Computed values

SrCa4Au2(100) surface (P21/m, no. 11), 7.6 Å film by AM05 => average DOS within approximately ±0.2 eV of the Fermi level 0.698 states/eV per atom